DFT results

r2SCAN+rVV10 predicts that InSnTe2 (R-3m) has a plasma frequency along a of 4.59 eV, a plasma frequency along b of 4.59 eV, a plasma frequency along c of 4.91 eV and a highest plasma frequency of any direction of 4.91 eV. r2SCAN+rVV10 predicts that NbSe3 (P21/m) has a plasma frequency along a of 0.91 eV, a plasma frequency along b of 2.84 eV, a plasma frequency along c of 0.55 eV and a highest plasma frequency of any direction of 2.84 eV. r2SCAN+rVV10 gives MgPdAl (Imma) a plasma frequency along a of 5.02 eV, a plasma frequency along b of 4.31 eV, a plasma frequency along c of 6.52 eV and a highest plasma frequency of any direction of 6.52 eV. r2SCAN+rVV10 predicts that PdNb2Se6 (C2/m) has a plasma frequency along a of 0.45 eV, a plasma frequency along b of 2.92 eV, a plasma frequency along c of 1.01 eV and a highest plasma frequency of any direction of 2.92 eV. r2SCAN+rVV10 gives Sc3In2Te6 (C2/m) a plasma frequency along a of 2.05 eV, a plasma frequency along b of 1.84 eV, a plasma frequency along c of 2.28 eV and a highest plasma frequency of any direction of 2.29 eV. r2SCAN+rVV10 predicts that PdHf2 (I4/mmm) has a plasma frequency along a of 4.90 eV, a plasma frequency along b of 4.90 eV, a plasma frequency along c of 4.66 eV and a highest plasma frequency of any direction of 4.90 eV. r2SCAN+rVV10 gives HfTlSe2 (R-3m) a plasma frequency along a of 4.78 eV, a plasma frequency along b of 4.78 eV, a plasma frequency along c of 1.20 eV and a highest plasma frequency of any direction of 4.78 eV. r2SCAN+rVV10 gives Bi4SeS2 (R-3m) a plasma frequency along a of 1.52 eV, a plasma frequency along b of 1.52 eV, a plasma frequency along c of 0.84 eV and a highest plasma frequency of any direction of 1.52 eV. r2SCAN+rVV10 gives FeB-type YCu (Pnma) a plasma frequency along a of 3.29 eV, a plasma frequency along b of 2.93 eV, a plasma frequency along c of 2.98 eV and a highest plasma frequency of any direction of 3.29 eV. r2SCAN+rVV10 predicts that GaMg6Ge2 (P-62m) has a plasma frequency along a of 2.81 eV, a plasma frequency along b of 2.81 eV, a plasma frequency along c of 6.29 eV and a highest plasma frequency of any direction of 6.29 eV. r2SCAN+rVV10 gives Ta2S3 (P21/m) a plasma frequency along a of 1.66 eV, a plasma frequency along b of 3.24 eV, a plasma frequency along c of 1.70 eV and a highest plasma frequency of any direction of 3.24 eV. r2SCAN+rVV10 predicts that Y4As3 (R-3m) has a plasma frequency along a of 2.63 eV, a plasma frequency along b of 2.63 eV, a plasma frequency along c of 1.09 eV and a highest plasma frequency of any direction of 2.63 eV.